Calculated properties

r2SCAN gives intermetallic TiCr2 in Fd-3m (r2SCAN structure) a ρ₀λ product (constant mean free path approximation) of 13.2 ×10⁻¹⁶ Ω m². HSE06 gives the Si_{N} defect in yttrium aluminum nitride YAl3N4 in Cm (an ordered alloy, on the 2a site with 4 Al neighbours at a mean 2.02 Å) (remark: a lower state may be missing; the host's gap may be too narrow; not checked against measurements) an acceptor level (0/-) above Ev of 2.01 eV and an acceptor level (0/-) below Ec of 1.73 eV. r2SCAN-D4//ωB97X-D3(BJ) gives the appearance of S⁺ from gaseous IrS3 under electron impact (co-products: IrS2 + 2 e⁻) (remark: not checked against measurements) a thermochemical reaction threshold ΔE(0 K) of 14.58 eV. r2SCAN on HSE06 geometries gives N on C's site next to interstitial H in 4H-SiC in P63mc (4H polytype, charge +1, spin 1/2, on the quasi-cubic site of C, about Cs symmetry, nucleus: Si with 4 C at 1.88 to 1.90 Å, 3.94 Å from the atom with the most spin, mean of 2 alike) (remark: this charge is never the stable one; the isotropic part lacks core polarization) a ²⁹Si Fermi contact term of -30.9 MHz and a b(²⁹Si) (A∥ = a + 2b) of -4.41 MHz. binary-encounter-Bethe (BEB) theory on Hartree-Fock orbitals with an ωB97M-V threshold gives gaseous NiCl2(SMe2) (name: dichloro(dimethyl sulfide)nickel) (remark: not checked against measurements; its ionization threshold is unsure; Hartree-Fock's electronic state may differ from DFT's) a total ionisation cross section σ_ion for 10 eV electrons of 0.0293 Å², a total ionisation cross section σ_ion for 12 eV electrons of 0.322 Å², a total ionisation cross section σ_ion for 15 eV electrons of 2.31 Å², a total ionisation cross section σ_ion for 20 eV electrons of 6.12 Å², a total ionisation cross section σ_ion for 30 eV electrons of 11.6 Å² and a total ionisation cross section σ_ion for 50 eV electrons of 16.3 Å². r2SCAN-D4//ωB97X-D3(BJ) predicts that TiCl4 + Al(CH3)3 → Ti(CH3)Cl3 + Al(CH3)2Cl (gas-phase ligand exchange) (remark: not checked against measurements) has a ΔH of reaction at 298 K of -10.9 kJ/mol. scalar-relativistic r2SCAN gives an isolated Al⁰–V⁰ atom pair (lowest electronic state found, spin-unrestricted) an excess of α over β electrons at an interatomic distance of 0.15 Å of 2, an excess of α over β electrons at an interatomic distance of 0.2 Å of 2, an excess of α over β electrons at an interatomic distance of 0.25 Å of 2, an excess of α over β electrons at an interatomic distance of 0.3 Å of 2, an excess of α over β electrons at an interatomic distance of 0.35 Å of 2 and an excess of α over β electrons at an interatomic distance of 0.4 Å of 2. B2GP-PLYP-D3(BJ)//ωB97X-D3(BJ) predicts that the gas-phase dissociative electron attachment e⁻ + BEt → B + C2H5⁻ (remark: not checked against measurements) has a thermochemical reaction threshold ΔE(0 K) of 3.98 eV. LDA + Kubo-Greenwood on PBEsol geometries gives antisite disorder in Al3Sc in Pm-3m (long-range order parameter 0.00, where 1 is ordered and 0 random, atoms at rest, averaged over directions) (remark: not checked against measurements; the lattice partly rebuilt itself on relaxing; a cell changed shape, which a film might not allow) a residual resistivity ρ0 of 99.1 μΩ-cm. G₀W₀@r2SCAN + r2SCAN relaxation energies gives B on N's site in wurtzite AlN in P63mc (remark: the host's gap may be too narrow; not converged with the cell's size; not checked against measurements) a double acceptor level (-/2-) above Ev of 4.08 eV. r2SCAN-D4//ωB97X-D3(BJ) predicts that the SbH(SH)⁺ + H + 2e⁻ channel in electron ionization of gaseous SbH2(SH) (remark: not checked against measurements) has a thermochemical reaction threshold ΔE(0 K) of 10.43 eV. detailed balance with unit sticking on RPBE//rev-vdW-DF2 predicts that C2H2 adsorbed on Si-terminated hexagonal MoSi2(10-11) (remark: the same calculation in rev-vdW-DF2 missed its lab check on binding energies) has a log10 k_des (s⁻¹) at 200 °C of -3.8, a log10 k_des (s⁻¹) at 300 °C of -0.1 and a log10 k_des (s⁻¹) at 400 °C of 2.5. PBEsol on r2SCAN geometries gives the Mn_{Si} defect in tantalum silicide TaSi2 in P6_222 (remark: not checked against measurements) a Mn impurity formation energy, referenced to bulk Mn and bulk Si of 1.42 eV. r2SCAN with spin–orbit coupling + Boltzmann transport with a constant mean free path gives the niobium selenide NbSe3 in P2_1/m (r2SCAN structure, axes b < a < c) (remark: the same calculation in r2SCAN missed its lab check; without dispersion, so weakly bound layers or chains may lie too far apart; so anisotropic that a polycrystal's value can lie far from the mean; numerically unsure, as it hardly conducts in one direction) a 1/(e·abs(mean RH)) at 295 K of 0.0956 ×10²² cm⁻³. r2SCAN+rVV10 predicts that one Au atom on free-standing pristine monolayer MoS2 in the 1H phase, under 2% biaxial tension (where it lands) has a Bader charge on the Au atom of -0.05 e, a Hirshfeld magnetic moment of Au of 0.63 μ_B, a total magnetization of 1 μ_B and a shortest gold–sulfur distance of 2.30 Å. rev-vdW-DF2//r2SCAN+rVV10 predicts that the reaction O-H* + O-Hf(NEtMe)3* → (O)2Hf(NEtMe)2* + HNEtMe (later ligand exchange; following O-H* + Hf(NEtMe)4 → O-Hf(NEtMe)3* + HNEtMe; the grafted Hf is bonded to one O of the surface) on 2×1-reconstructed Si(100) with OH and H sharing each dimer and no alternation of the OH side along the row (1.18 nm² cell) (remark: not checked against measurements) has an energy change of reaction to the separated products at the most favorable site identified of -0.15 eV. r2SCAN ΔSCF on r2SCAN+rVV10 geometries predicts that a C atom (in C6H15O3Si; bonded to 2 H, O and C; C-O 1.44 Å, C-C 1.52 Å) of the adsorbed product of the step O-H* + Si(OEt)4 → O-Si(OEt)3* + EtOH on InGaZnO4 (amorphous, 6.9 surface OH per nm²) (coverage 0.86 per nm²) (remark: not checked against measurements; one small patch, and a learned potential made the glass; the surface is metastable, as it has a lower form; the product may have lower forms) has a core-level C 1s binding-energy shift (relative to C bonded to 2 H, O and C in gaseous Si(OEt)4) of -0.92 eV, an initial-state part of the C 1s shift (relative to C bonded to 2 H, O and C in gaseous Si(OEt)4) of -0.04 eV and a final-state (screening) part of the C 1s shift (relative to C bonded to 2 H, O and C in gaseous Si(OEt)4) of -0.88 eV. binary-encounter-Bethe (BEB) theory on Hartree-Fock orbitals with an ωB97M-V threshold predicts that gaseous SiMeBr2 (name: dibromo(methyl)silicon) (remark: not checked against measurements) has a total ionisation cross section σ_ion for 70 eV electrons of 13.7 Å², a total ionisation cross section σ_ion for 100 eV electrons of 12.9 Å², a total ionisation cross section σ_ion for 200 eV electrons of 9.69 Å², a total ionisation cross section σ_ion for 500 eV electrons of 5.44 Å² and a total ionisation cross section σ_ion for 1000 eV electrons of 3.23 Å². CCSD(T)//ωB97X-D3(BJ) gives the gas-phase dissociative ionization e⁻ + Si(OH)2(OEt) → Si(OH)(OEt)⁺ + OH + 2 e⁻ (remark: not checked against measurements) a thermochemical reaction threshold ΔE(0 K) of 12.10 eV. r2SCAN ΔSCF on HSE06 geometries predicts that a Si atom (bonded to 1 O at 1.64 Å and 3 N at 1.73 to 1.79 Å; 1.3 Å into the amorphous Si2N2O from the interface) in a stack of Si2N2O on (001)-oriented Si (remark: atoms' shifts narrowly missed their lab check; one small model of the interface; the frozen core made Si's shifts 12% too large in test molecules; includes this model's interface dipole) has a Si 2p binding energy shift relative to the average inside the Si layer of 2.92 eV. harmonic transition-state theory on optB88-vdW//rev-vdW-DF2 gives the reaction CH3NH* → CH3N* + H* on Ni-terminated δ-Ni2Si(100) (axes b < a < c) (remark: the same calculation in rev-vdW-DF2 missed its lab check on barriers) a log10 of the forward rate constant in s⁻¹ at 200 °C of -1.0, a log10 of the forward rate constant in s⁻¹ at 300 °C of 1.5, a log10 of the forward rate constant in s⁻¹ at 400 °C of 3.2 and a log10(k_rev/s⁻¹) at 300 °C, per site at unit coverages of 4.6. r2SCAN+rVV10 predicts that HBr-treated TiO2 anatase (101) (bare before treatment, 5.2 HBr/nm² adsorbed) (1.16 nm² cell) has a vacuum level shift relative to the unmodified surface, referenced to the electrostatic potential deep in the slab of 0.84 eV. PBE0-D3(BJ)//ωB97X-D3(BJ) predicts that the gas-phase dissociative ionization e⁻ + ZrF(NMe2) → ZrF⁺ + NMe2 + 2 e⁻ (remark: not checked against measurements; a ground state's spin is unsure) has a thermochemical reaction threshold ΔE(0 K) of 10.54 eV. rev-vdW-DF2 predicts that the reaction IrH(CO)4(g) + 9/4 O2(g) → Ir(s) + 4 CO2(g) + 1/2 H2O(g) (remark: this method missed its lab check, putting depositions too far uphill) has a ZPE-uncorrected reaction energy (electronic energies only) of -11.40 eV, a Gibbs free energy change at 200 °C for gaseous reactants and products each at 1 bar of -11.60 eV, a Gibbs free energy change at 300 °C for gaseous reactants and products each at 1 bar of -11.67 eV and a Gibbs free energy change at 400 °C for gaseous reactants and products each at 1 bar of -11.75 eV. r2SCAN predicts that an In atom (bonded to 5 O; 2.87 Å from the defect) at interstitial H (charge +1; as a hydroxyl; nearest metals Zn at 2.5 Å, Zn at 2.6 Å, Ga at 2.7 Å, In at 2.7 Å and In at 2.9 Å) in amorphous In-Ga-Zn oxide (In:Ga:Zn = 2:2:1) (remark: not checked against measurements; a learned potential made the glass; without the cell's charged background, about 0.2 eV higher per unit of positive charge; with the core hole its sign may differ) has an initial-state ΔBE(In 1s) vs. the In mean in the defect-free film of 0.36 eV and an initial-state chemical shift of the In 1s XPS binding energy from the same atom's defect-free value of 0.09 eV. B2GP-PLYP-D3(BJ)//ωB97X-D3(BJ) gives the gas-phase ion-pair formation e⁻ + COS → CO⁺ + S⁻ + e⁻ (remark: not checked against measurements) a thermochemical reaction threshold ΔE(0 K) of 15.24 eV. LAK with a full core hole on r2SCAN geometries gives an O atom (neighbours Zn at 2.06 Å (which has 4 O), Zn at 2.07 Å (5 O), In at 2.07 Å (5 O), In at 2.19 Å (5 O); 2.52 Å from the defect) at an O vacancy (charge +2; the missing O was bonded to 3 In and 1 Zn; nearest metals Zn at 2.1 Å, In at 2.4 Å, In at 2.6 Å, In at 2.7 Å and Zn at 2.8 Å) in amorphous In-Zn oxide (In:Zn = 1:1) (remark: such values missed their lab check; a learned potential made the glass) a defect-induced shift of the same atom's O K-edge onset of -0.45 eV and a ΔE_centroid (O K-edge XAS, relative to the same atom without the defect) of -0.14 eV. r2SCAN+rVV10 predicts that ClF3 adsorbed on the clean Mo(110) surface (coverage 0.89 per nm², reacted: split into Cl (on Mo) and 3 × F (on Mo), 3 Cl-F bonds opened) has a nonlocal correlation contribution to the adsorption energy (dispersion) of -0.36 eV. harmonic transition-state theory on r2SCAN+rVV10//rev-vdW-DF2 predicts that the reaction CoCp(CO)2* → Co(cyclo[CCHCHCHCH])(CO)2* + H* on Si-terminated CoSi2(111) precovered with 1.3 Co(Cp) per nm² (1.49 nm² cell) (remark: the same calculation in rev-vdW-DF2 missed its lab check on clean surfaces' barriers) has a log10(k_rev/s⁻¹) at 300 °C, per site at unit coverages of 5.1 and a log10 γ (reaction probability per gas-phase collision with the surface, no blocking by the layer, 300 °C) of 0.0. r2SCAN predicts that a Tc substitutional on Hf in monoclinic HfO2 in P21/c (in its lowest form at each charge) (remark: the supercell may bias an open shell's anisotropy; not checked against measurements) has a formation energy shift per percent of tensile biaxial (001) strain, q = -1, at EF = EV of 8 meV/% and a strain derivative of the defect formation energy under uniaxial tension along [100], charge state -1, Fermi level at the VBM of -60 meV/%. r2SCAN+rVV10 predicts that the reaction Cu* + en(g) → Cu(en)* (en = ethylenediamine) at a top Cu atom (originally bonded to 4 Cl) on (001) CuCl2 surface (1.67 nm² cell) (remark: not checked against measurements; a lower magnetic state may exist) has a ΔE of ligand uptake of -0.99 eV. r2SCAN with spin–orbit coupling predicts that intermetallic HfIr3 in Pm-3m (remark: not checked against measurements) has a Fermi surface area (both spin channels included) of 34.0 Å⁻², a mean Fermi velocity vF of 5.39 ×10⁵ m/s and a DOS at EF of 0.686 states/(eV atom).